Simulation summary

We ran HSE06 on HfV2Al4 [#139] and found that its elastic stiffness c33 is 303.0 GPa, its elastic stiffness c44 is 92.32 GPa, its ν (Hill average) is 0.223, its longitudinal sound velocity vl (polycrystalline) is 6.761 km/s, its polycrystalline transverse sound velocity is 4.037 km/s and its Debye temperature from elastic wave velocities is 533.8 K.

When VPd5 [#65] is calculated with r2SCAN, the cell parameter a is 3.880 Å, the cell length b is 11.64 Å, the unit cell dimension c is 3.893 Å, the ρ is 11.01 g/cc and the mean nearest-neighbour distance is 2.708 Å.